Calculated properties

Mg<sub>2</sub>CdZnTe<sub>4</sub> [Cm, monoclinic]; PBEsol; harmonic average of the effective mass of holes over crystal directions: 0.353 m_0
chalcopyrite AgInS2 [I-42d], -0.5% uniaxial strain along [110]; r²SCAN; harmonic average of the effective mass of holes over crystal directions: 0.357 m_0; strain energy per atom: 0.111 meV atom⁻¹; tension-positive uniaxial stress: -0.225 GPa